First-principles data

Neutral interstitial gallium in ordered In0.25Ga0.75Sb (Amm2, orthorhombic) (32-atom cell, from the pure elements) was studied in PET-OMat-S (machine-learned potential), where its formation enthalpy equals 1.07 eV.
A neutral N vacancy in CrN (I4/mmm) (32-atom cell, Cr-rich) was studied in PET-OMat-S (machine-learned potential), where its formation enthalpy equals 0.02 eV.
Within PBE+D3(BJ), a neutral vacancy on the sulfur sublattice (site 3 of 3) in TaMoS3Te (P3m1, trigonal) (24-atom cell, from the pure elements) is found to have a formation enthalpy of 3.55 eV.
A neutral vacancy on the niobium sublattice (site 2 of 2) in HfNb3O8 (R-3m, rhombohedral) (36-atom cell, from the pure elements) was studied in r²SCAN, where its formation enthalpy equals 0.30 eV.
A neutral vacancy on the oxygen sublattice (next to 1 Ga) in ScGa2AlO6 (Cm, monoclinic) (30-atom cell, from the pure elements) was studied in r²SCAN (remark: doubtful: it includes the strain energy of another functional's geometry), where its formation enthalpy equals 5.20 eV.
A neutral vacancy on the phosphorus sublattice (site 3 of 3) in ordered AlP0.6As0.4 (Cm, monoclinic) (30-atom cell, from the pure elements) was studied in GGA-PBEsol, where its formation enthalpy equals 4.03 eV.
Within GGA-PBEsol, a neutral arsenic-on-indium antisite (next to 1 As and 3 Sb) in In2AlAsSb2 (P3m1, trigonal) (under +2% of biaxial strain in the (0001) plane (on the ordered crystal's own axes), 24-atom cell, from the pure elements) (remark: doubtful) is found to have a formation enthalpy of 1.20 eV.
Within LAK, a neutral vacancy on the mercury sublattice in HgIn (R-3m, rhombohedral) (32-atom cell, Hg-rich) (remark: doubtful: it includes the strain energy of another functional's geometry) is found to have a formation enthalpy of -0.45 eV.
A neutral vacancy on the selenium sublattice (site 2 of 3) in Mo4S3Se3Te2 (Pm, monoclinic) (24-atom cell, from the pure elements) was studied in DFT-LDA (remark: doubtful: it includes the strain energy of another functional's geometry), where its formation enthalpy equals 3.26 eV.
Within PET-OMat-S (machine-learned potential), a neutral vacancy on the sulfur sublattice (site 2 of 4) in TaNbW2S8 (Imm2, orthorhombic) (24-atom cell, from the pure elements) (remark: doubtful: it includes the strain energy of another functional's geometry) is found to have a formation enthalpy of 2.44 eV.
Within GGA-PBEsol, a neutral vacancy on the europium sublattice in EuB6 (Pm-3m, cubic) (28-atom cell, Eu-rich) is found to have a formation enthalpy of 5.47 eV.
Within PET-MAD-S 1.6 (machine-learned potential), a neutral germanium-on-silicon antisite (next to 1 Ge and 3 Si) in ordered Ge0.25Si0.75 (P3m1, trigonal) (under -1.5% of biaxial strain in the (0001) plane, 36-atom cell, Si-rich) is found to have a formation enthalpy of -0.09 eV.
A neutral vacancy on the phosphorus sublattice (next to 4 Ga) in Ga2AlP2Sb (Imm2, orthorhombic) (under -2.25% of biaxial strain in the (001) plane ({001} on the underlying tetragonal axes), 30-atom cell, from the pure elements) was studied in PW91 (remark: doubtful: it includes the strain energy of another functional's geometry), where its formation enthalpy equals 2.33 eV.
A neutral vacancy on the selenium sublattice (site 1 of 4) in ordered In0.75Ga0.25Se (P3m1, trigonal) (32-atom cell, from the pure elements) was studied in PBE+D3(BJ), where its formation enthalpy equals 2.18 eV.
Within GGA-PBEsol, a neutral Co vacancy in ScZrCo4 (F-43m) (24-atom cell, from the pure elements) is found to have a formation enthalpy of 2.39 eV.
Within DFT-LDA, a neutral zirconium-on-lead antisite (site 2 of 2) in Pb2ZrTiO6 (P4mm, tetragonal) (30-atom cell, from the pure elements) (remark: doubtful: it includes the strain energy of another functional's geometry) is found to have a formation enthalpy of -2.15 eV.